{"formula": "hafnium tin platinum selenide HfSnPtSe6", "sg": "P3m1, #156", "xc": "r²SCAN+D3(BJ)", "calculated band gap [eV]": 0.35}
{"formula": "CS14", "sg": "R-3m, #166", "case": "at p = 3 GPa", "xc": "HSE06+D3(BJ)", "calculated band gap [eV]": 3.22}